Nb4GaGeC2 in P-6m2
functional: PET-OMat-S (machine-learned potential)
compression modulus: 184 GPa